Formula  System  Method  Outward z-displacement of SiH₂ at time 8.41 fs [Å]  Outward z-displacement of SiH₂ at time 18.07 fs [Å]  Outward z-displacement of SiH₂ at time 29.02 fs [Å]  Outward z-displacement of SiH₂ at time 45.3 fs [Å]  Outward z-displacement of SiH₂ at time 73.9 fs [Å]  Outward z-displacement of SiH₂ at time 124.5 fs [Å]
pristine Si(100) in the p(2×2) buckled-dimer reconstruction after an uptake of 10.2 H atoms nm⁻²  recoil ejection of SiH2 from the surface, kick along the outward normal to the group SiH2 as a whole, which has 2 Si-Si bonds to the surface and whose Si lies 1.27 Å below the highest atom, 1.18 nm² cell at 0 K, one trajectory after a recoil of 6.548 eV  r2SCAN molecular dynamics  0.53  1.06  1.53  2.01  2.51  3.01